DFT results

C54 TiSi2, -1% (010) biaxial strain by PBEsol+DMFT => calculated E_g 0.00 eV; vs experiment: unstrained TiSi2 (face-centred orthorhombic, Fddd): band gap 0 eV (a metal, no gap)
cubic MgBa3O in No. 221, +2% (001) biaxial strain by SOGGA => mean density of states in a window of roughly ±0.2 eV centred on E_F 0.960 states/eV per atom, E_strain 1.877 meV/atom, ⟨σ_∥⟩ (tension positive) 0.526 GPa